First-principles data

1. Cs2RbGdF6 (Fm-3m): r2SCAN meta-GGA ΔE_f -3.51 eV atom⁻¹
2. Fe2IrPd2Pt2 (C2/m), 193Ir Mössbauer spectrum: r2SCAN meta-GGA Ir isomer shift relative to Ir metal -0.05 mm/s
3. barium palladium fluoride BaPd₂F₁₁ (I4/mcm, tetragonal): r2SCAN meta-GGA ΔE_f -1.94 eV atom⁻¹
4. PbCuNiF6 (C2/c): r2SCAN+U average Bader volume of Pb 22.2 Å³, average Bader volume of Cu 8.8 Å³, average Bader volume of Ni 8.8 Å³, average Bader volume of F 14.6 Å³
5. YCo2P2 (P4/nmm): r2SCAN meta-GGA EFG tensor eigenvalue V_zz for Y -0.14 ×10²¹ V/m², yttrium electric field gradient (EFG) asymmetry parameter 0.00
6. La₈P₃Te₄Se (R-3m, rhombohedral): r2SCAN+rVV10 La 5d PDOS at E_F (states/eV/La atom) 0.59, La 4f PDOS at E_F (states/eV/La atom) 0.091, P 3p PDOS at E_F (states/eV/P atom) 0.049, Te 5s PDOS at E_F (states/eV/Te atom) 0.002, Te 5p PDOS at E_F (states/eV/Te atom) 0.066, Se 4p PDOS at E_F (states/eV/Se atom) 0.038
7. UIrPt₄ intermetallic (F-43m, cubic): r2SCAN meta-GGA μ_0M 0.026 T, spin polarization P at the Fermi energy 47 %
8. NiAsTe (P21/c): r2SCAN meta-GGA cell volume per atom 19.5 Å3/atom
9. Na3MnCr2Te6 (C2/m): r2SCAN+rVV10 net magnetic moment μ 0.83 Bohr magnetons per atom
10. Ta5AlGe2 (I4/mcm): r2SCAN meta-GGA real part of the dielectric constant at a wavelength of 633 nm 5.1, ε_2 at 633 nm 20
11. FeNi2Rh (I-4m2): r2SCAN meta-GGA μ_0M 1.33 T, spin polarization P at the Fermi energy -58 %
12. Pt₂AgZn₆ intermetallic (C2/m, monoclinic): r2SCAN meta-GGA ΔE_f -0.34 eV atom⁻¹
13. La₅Cu₄P₄O₄Cl₂ (I4/mmm, tetragonal): r2SCAN meta-GGA bare intraband plasma frequency ħω_p 2.09 eV, smallest principal Drude plasma energy ħω_p 0.03 eV, lowest plasmon frequency 0.91 eV, width of the transparent window on the high-energy side of the plasmon 0.29 eV, opaque-surface solar absorptance α_sol 67 %, luminous transmittance T_lum for a 10 nm thin film 45 %
14. Y₂RhCu₃ intermetallic (Fmmm, orthorhombic): r2SCAN meta-GGA average Bader volume of Y 15.4 Å³, average Bader volume of Rh 24.9 Å³, average Bader volume of Cu 18.3 Å³
15. Mn₂Pd₉Bi intermetallic (P4/mmm, tetragonal): r2SCAN meta-GGA calculated bandgap energy 0.00 eV
16. Ta2VIr (Fm-3m): r2SCAN meta-GGA density of states at the Fermi level with spin-orbit coupling 0.17 per eV per atom, cohesive energy E_c including the spin-orbit interaction 6.97 eV atom⁻¹
17. inverse perovskite Ca₃SnO: r2SCAN meta-GGA stiffness matrix element C11 122 GPa, stiffness matrix element C12 29.7 GPa, stiffness matrix element C44 55.9 GPa
18. C₁₆H₁₃Br₄N (P-1, triclinic): r2SCAN+rVV10 shifted to the HSE06 gap lowest photon energy with direct absorption coefficient α_dir ≥ 1 μm⁻¹ 3.49 eV, calculated blueshift of the absorption onset from the bandgap 0.10 eV, lowest photon energy with direct absorption coefficient α_dir ≥ 10 μm⁻¹ 3.70 eV, α_direct at λ = 589 nm 0.00 per μm, maximum theoretical PV efficiency for a 0.5-micrometer-thick absorber (direct absorption only) 1.3 %
19. FeNi₂ intermetallic (Cmcm, orthorhombic): r2SCAN meta-GGA density of electronic states at ε_F 0.60 per eV per atom
20. yttrium magnesium selenide Y₅MgSe₆ (C2/m, monoclinic): r2SCAN meta-GGA calculated bandgap energy 0.00 eV
21. Ti₆CoRh intermetallic (I4/mmm, tetragonal): r2SCAN meta-GGA mean atoms-in-molecules (AIM) charge on Ti 0.52 e, mean atoms-in-molecules (AIM) charge on Co -1.18 e, mean atoms-in-molecules (AIM) charge on Rh -1.96 e
22. Sr₂NiIn₂ intermetallic (C2/m, monoclinic): r2SCAN meta-GGA EFG tensor eigenvalue V_zz for Ni -0.81 ×10²¹ V/m², nickel electric field gradient (EFG) asymmetry parameter 0.77, magnitude of the Ni quadrupole coupling constant 3.17 MHz, highest nuclear quadrupole resonance frequency of nickel 1.74 MHz
23. Sc₄C₂BiAs (P-6m2, hexagonal): r2SCAN meta-GGA EFG tensor eigenvalue V_zz for As -12.9 ×10²¹ V/m², arsenic electric field gradient (EFG) asymmetry parameter 0.00, magnitude of the As quadrupole coupling constant 96.9 MHz, highest nuclear quadrupole resonance frequency of arsenic 48.4 MHz
24. cesium lithium copper hydride Cs₂LiCuH₄ (Fddd, orthorhombic): r2SCAN meta-GGA distance between the nearest copper and hydrogen atoms 1.66 Å, distance between the nearest lithium and hydrogen atoms 1.88 Å, distance between the nearest cesium and hydrogen atoms 3.15 Å
25. MgAl2S4 (I-4): r2SCAN meta-GGA stiffness matrix element C16 -2.7 GPa
26. BaPtWO6 (P312): r2SCAN meta-GGA m_h (∥ ab) 1.3 mₑ, hole effective mass along [001] 3.2 mₑ
27. praseodymium zinc germanide Pr₂Zn₃Ge₆ (Cmcm, orthorhombic): r2SCAN meta-GGA reflectance at 450 nm 59 %, reflectance at 550 nm 55 %, reflectance at 633 nm 54 %, reflectance at 650 nm 55 %
28. Mn2MoGe (I4/mmm): r2SCAN meta-GGA NN Mn–Mn separation 2.64 Å, distance between the nearest molybdenum and germanium atoms 2.64 Å
29. Rh₄Zn₂GaSn intermetallic (P4/mmm, tetragonal): r2SCAN meta-GGA imaginary part of the interband dielectric function at 0.5 eV 13, imaginary part of the interband dielectric function at 0.75 eV 15, imaginary part of the interband dielectric function at 1 eV 20, imaginary part of the interband dielectric function at 1.25 eV 22, imaginary part of the interband dielectric function at 1.5 eV 20, imaginary part of the interband dielectric function at 2 eV 19
30. TiNbPd₂ intermetallic (P4/mmm, tetragonal): r2SCAN meta-GGA cell volume per atom 15.8 Å3/atom
31. lithium samarium thulium telluride Li₄SmTm₃Te₈ (R-3m, rhombohedral): r2SCAN+rVV10 (remark: 4f levels left out) energy above the convex hull 6 meV/atom, D_calc 6.31 g cm⁻³, spin-orbit-corrected formation energy per atom -1.494 eV atom⁻¹
32. LaCuAsP (I4/mmm, tetragonal): r2SCAN meta-GGA centroid of the occupied As 4s PDOS (E_F = 0) -10.51 eV, occupation n_4p per As atom 3.4, centroid of the occupied As 4p PDOS (E_F = 0) -2.86 eV, occupation n_3p per P atom 4.0, centroid of the occupied P 3p PDOS (E_F = 0) -3.17 eV